Calculated properties

* K3Pr2AcS6 [C2/m]: r2SCAN+rVV10 shifted to the HSE06 gap (remark: 4f levels left out) energy at which direct absorption first reaches 1 per micrometre 3.64 eV, calculated absorption onset relative to the band gap 0.30 eV, energy at which direct absorption first reaches 10 per micrometre 3.78 eV, direct optical absorption coefficient α at λ = 589 nm 0.00 per μm, photovoltaic efficiency limit of a 0.5 μm film from direct optical transitions 0.7 %
* Rb2TiF5 [Immm]: HSE06 hybrid DFT largest sphere-integrated Ti moment magnitude 0.72 μ_B
* NaHgBr3 [P-1]: r2SCAN meta-GGA r2SCAN band gap without spin-orbit coupling 2.51 eV
* LiAu6In [P-6m2]: r2SCAN meta-GGA reflectivity at 450 nm 54 %, reflectivity at 550 nm 76 %, reflectivity at 633 nm 82 %, reflectivity at 650 nm 83 %
* SrLa2Ag2Al7 [R-3m]: r2SCAN meta-GGA Drude plasma energy ħΩ_p 3.97 eV, square root of the mean-square Fermi velocity 5.43 ×10⁵ m/s, interconnect figure of merit ρλ 18.0 ×10⁻¹⁶ Ω m², ωp,min 3.45 eV, Drude plasma energy (maximum over directions) 4.20 eV, ρλ product along the best axis 15.4 ×10⁻¹⁶ Ω m²
* Cs2Rb3PuO6 [C2/m]: r2SCAN+U width of the fully spin-polarized energy window below the VBM 0.01 eV, width of the fully spin-polarized energy window above the CBM 0.26 eV
* Zr4GeC2Sb [P-6m2]: r2SCAN meta-GGA unscreened Drude plasma frequency ħω_p 4.51 eV, smallest eigenvalue of the unscreened plasma frequency tensor 2.90 eV, lowest plasmon energy 18.33 eV, plasmonic figure of merit −ε′/ε″ at 633 nm 0.02, solar absorptance of an opaque sample 44 %, luminous transmittance of a 10 nm thick film 29 %
* SrIn2P2 [P21/m]: r2SCAN+rVV10 slope of Eg versus pressure 39.8 meV/GPa, calculated band gap volume deformation potential -1.90 eV, calculated V(∂Eg^dir/∂V) -1.95 eV, bulk modulus under hydrostatic loading 47.7 GPa
* Ba5Si8O21 [C2/c]: r2SCAN meta-GGA hole effective mass along the b axis 39 mₑ
* FeNi3Zn [C2/m]: r2SCAN meta-GGA Ni–Ni nearest-neighbor distance 2.43 Å, NN Fe–Ni separation 2.46 Å, NN Ni–Zn separation 2.48 Å
* SrMoO4 [P21/c]: r2SCAN shifted to the HSE06 gap real part of the refractive index for E ∥ b at 589 nm 1.93, refractive index at 589 nm approximately along c* 1.94, refractive index for 589 nm light polarised at an angle of 7° to the a-axis 2.02 [measured: SrMoO4 (I41/a): refractive index 1.921 (at 589 nm, in the basal plane)]
* Ag3ReI2Br6 [C2/m]: r2SCAN meta-GGA mean Re spin moment together with the spin it induces in its surroundings 2 μ_B